Hf2ZrS3Se3 (P31m), sheet, 3 layers | rVV10 | cleavage energy E_cl 0.40 J/m²